Task: estimate the r2SCAN+rVV10 result for the band of the C-H stretch of CH3 bonded to C (the lower in wavenumber of 2 such; one mode per cell) at the reacting site after the step O-H* + AlEt3 → O-AlEt2* + C2H6 on HfO₂(1̄11) (monoclinic, hydroxylated, terminal OH 2.3/nm², bridging OH 2.3/nm²) (in-plane cell area of 1.3 nm²) (remark: such values missed their lab check in r2SCAN+rVV10; the product may have lower forms).
Answer: harmonic wavenumber 2930 1/cm, anharmonic frequency (Morse estimate) 2797 1/cm and harmonic wavenumber with deuterium substituted for hydrogen 2121 1/cm

Task: estimate the rev-vdW-DF2 result for the band of the bend of OH bonded to Ga and In (the 3rd highest in wavenumber of 4 such; 2 modes per cell) at the reacting site before the step O-H* + O-AlCl2* → (O)2AlCl* + HCl (earlier: AlCl3 monomer binds at O-H and loses Cl as HCl) on amorphous InGaZnO4 with 6.9 OH per nm² (1.2 nm² cell) (remark: such values missed their lab check in r2SCAN+rVV10; one small patch, and a learned potential made the glass; other bonds also changed, which the equation doesn't show).
Answer: harmonic vibrational frequency (intensity-weighted average) 836 1/cm

Task: estimate the DFT-PBEsol result for the band of the Hf-O stretch of O bonded to Hf and Sn (one mode per cell) at the reacting site after the step Sn-O-H* + HfCl4 → Sn-O-HfCl3* + HCl (earlier: SnCl4 binds at O-H and loses Cl as HCl, then H2O replaces the grafted group's Cl with OH, releasing HCl (three times)) on α-cristobalite SiO₂(101) with a single-silanol density of 4.9 nm⁻² (in-plane cell area of 1.6 nm²) (remark: such values missed their lab check in r2SCAN+rVV10; the product may have lower forms; less sure, as it couples to atoms that were held).
Answer: harmonic wavenumber 598 1/cm

Task: estimate the rev-vdW-DF2 result for the band of the antisymmetric deformation of CH3 bonded to C (2 modes per cell) at the reacting site after the step O-SiMe3* + ZnEt2 → O-ZnEt* + SiMe3Et (earlier: SiMe3(NMe2) binds at O-H and loses NMe2 as HNMe2) on hydroxyl-terminated α-Al₂O₃(0001) (15.3 μ-OH/nm²) (in-plane cell area of 1.4 nm²) (remark: such values missed their lab check in r2SCAN+rVV10; the product may have lower forms).
Answer: harmonic vibrational frequency (intensity-weighted average) 1443 1/cm

Task: estimate the DFT-r2SCAN result for the Oᵢ–B_Ge complex in zinc-blende SiGe (an ordered alloy, charge -1, Cs symmetry, local vibrational mode: the 5th highest of 11, mostly of atoms other than the defect's O and B).
Answer: harmonic wavenumber 432 1/cm and ω_harm (¹⁶O→¹⁸O at defect O) 432 1/cm

Task: estimate the rev-vdW-DF2 result for the band of the bend of CH bonded to C and Si (the lower in wavenumber of 2 such; one mode per cell) at the reacting site after the step C2H2(g) → C2H2* (at the two atoms of one dimer (bare Si and bare Si)) on otherwise H-covered Si(001)-2×1 (2.4 nm² cell) (remark: the product may have lower forms).
Answer: harmonic wavenumber 676 1/cm

Task: estimate the r2SCAN+rVV10 result for the band of the antisymmetric deformation of CH3 bonded to N (2 modes per cell) at the reacting site after the step NMe2* → NMe* + CH3* (earlier: NMe2 is adsorbed alone) on bare Ru(0001) (1.0 nm² cell) (remark: such values missed their lab check in r2SCAN+rVV10; the product may have lower forms).
Answer: harmonic vibrational frequency (intensity-weighted average) 1450 1/cm and harmonic wavenumber with deuterium substituted for hydrogen 1044 1/cm

Task: estimate the DFT-r2SCAN result for the Hᵢ–N_P complex in zinc-blende GaP (charge 0, C3v symmetry, local vibrational mode: the 4th highest of 4).
Answer: harmonic wavenumber 433 1/cm, harmonic wavenumber with deuterium substituted for the hydrogen atom of the defect 423 1/cm and localised-mode wavenumber in the harmonic approximation for ¹⁵N rather than ¹⁴N on the defect's N site 423 1/cm

Task: estimate the rev-vdW-DF2 result for the band of the in-plane vibration of H bonded to three Mo (mixed with the up-and-down vibration of H bonded to three Mo; the 3rd highest in wavenumber of 3 such; 2 modes per cell) at the reacting site after the step SiH3* → SiH2* + H* (earlier: SiH4 dissociates at its bond to H) on clean Mo(110) (in-plane cell area of 1.1 nm²) (remark: such values missed their lab check in r2SCAN+rVV10; the product may have lower forms).
Answer: harmonic vibrational frequency (intensity-weighted average) 762 1/cm

Task: estimate the r2SCAN+rVV10 result for a loss peak (mostly the bend of NH bonded to two Si) in the infrared difference spectrum (after less before, reacting groups only, field normal to the surface, 20 cm-1 line width) of the step N-H* + HfI4 → N-HfI3* + HI on β-Si₃N₄(0001) surface terminated with 6.0 NH₂ and 6.0 NH per nm² (in-plane cell area of 1.5 nm²) (remark: such values missed their lab check in r2SCAN+rVV10; the product may have lower forms).
Answer: harmonic wavenumber 1232 1/cm

Task: estimate the HSE06 at r2SCAN's lattice result for the Si_Ga–Fe_Ga complex in wurtzite GaN (charge 0, C1 symmetry, local vibrational mode: the highest of 8, mainly a stretch of N-Si).
Answer: harmonic wavenumber 843 1/cm

Task: estimate the DFT-PBEsol result for the band of the Ge-H stretch of GeH bonded to three Ge (one mode per cell) at the reacting site after the step S-H* + MoO2Cl2 → S-MoO2Cl* + HCl on Ge(100)-(2×1), with one SH and one H on each dimer, and every SH on the same side of the row (1.3 nm² cell) (remark: the product may have lower forms).
Answer: harmonic wavenumber 2014 1/cm